{"compound": "In₂CdGeAs₄", "space_group": "I4̄2m, no. 121", "system": "(110) surface plane, terminated by CdGeAs₂ over As, from the bulk band edges", "method": "HSE06", "ionization energy [eV]": 5.26}
{"compound": "BeSiAsP", "space_group": "I2₁2₁2₁, no. 24", "system": "(011) surface plane, terminated by a half layer of As over Be, from the bulk band edges", "method": "HSE06", "ionization energy [eV]": 5.20}
{"compound": "Mn₃Nd₂Sb₄S₁₂", "space_group": "P1̄, no. 2", "system": "(001) surface plane, terminated by Mn over S, from the bulk band edges", "method": "r²SCAN", "remark": "4f levels left out", "ionization energy [eV]": 4.50}
{"compound": "anti-Ruddlesden–Popper Ba4As2O", "space_group": "I4/mmm", "system": "(001) surface, ending in Ba over As, from the bulk band edges", "method": "HSE06", "ionization energy [eV]": 3.39}
{"compound": "AgPd(SO4)2", "space_group": "C2/m", "system": "(100) surface, ending in O over O and S, from the bulk band edges", "method": "r²SCAN", "ionization energy [eV]": 7.89}
{"compound": "Ca₄SrSe₅", "space_group": "C2/m, no. 12", "system": "(312̄) surface plane, terminated by Ca4SrSe5 over Ca4SrSe5, from the bulk band edges", "method": "HSE06", "ionization energy [eV]": 5.14}
{"compound": "Tl3SbS4", "space_group": "P-1", "system": "(010) surface, ending in Tl over S, from the bulk band edges", "method": "HSE06", "ionization energy [eV]": 5.12}
{"compound": "AlGaCu₂Se₄", "space_group": "I4̄2m, no. 121", "system": "(103) surface plane, terminated by a half layer of Cu over Se and Al, from the bulk band edges", "method": "HSE06", "ionization energy [eV]": 5.58}
{"compound": "SnCs₂I₆ double perovskite", "system": "(111) surface plane, terminated by CsI₃ over Sn, from the bulk band edges", "measured": "SnCs2I6 (Fm-3m): ionisation energy 5.92 eV (approximate value, X-ray photoelectron spectroscopy)", "method": "r2SCAN+rVV10", "ionization energy [eV]": 5.81}
{"compound": "MnNa₅O₄", "space_group": "Pmn2₁, no. 31", "system": "(110) surface plane, terminated by Na over Na and O, from the bulk band edges", "method": "HSE06", "ionization energy [eV]": 2.36}
{"compound": "RbYTe2", "space_group": "P63/mmc", "system": "(0001) surface, ending in half a plane of Rb over Te, from the bulk band edges", "method": "HSE06", "remark": "The ionisation energy lies outside the usual range, so it may be wrong", "ionization energy [eV]": 1.96}
{"compound": "Mo₂InAgO₈", "space_group": "P3̄m1, no. 164", "system": "(101̄2) surface plane, terminated by O (out of MoO₄) over MoO₃ (out of MoO₄) and AgIn, from the bulk band edges", "method": "HSE06", "ionization energy [eV]": 8.40}